Calculations on 56HfO2-29.7TiO2-10.3Al2O3-4Y2O3 glass (mol%) with r2SCAN with HSE06's shift (remark: a learned potential made the glass) yield a calculated Tauc band gap of 4.34 eV and a refractive index at a wavelength of 633 nm of 2.105.